DFT results

We ran hybrid DFT (HSE06) on a defect pair of a S dopant on a N site and a Fe dopant on a Ga site in wurtzite GaN (charge +1, spin 5/2, about C3v symmetry) and found that its net spin on all the Fe atoms is 4.07 electrons, its net spin on all the Ga atoms is 0.11 electrons, its net spin on all the N atoms is 0.70 electrons and its net spin on all the S atoms is 0.12 electrons. When a Fe dopant on a Ti site in rutile O₂Ti (charge -1, spin 5/2, about D2h symmetry) is calculated with PBEsol on HSE06 geometries, the net spin on all the Fe atoms is 3.95 electrons, the net spin on all the O atoms is 0.82 electrons and the net spin on all the Ti atoms is 0.24 electrons.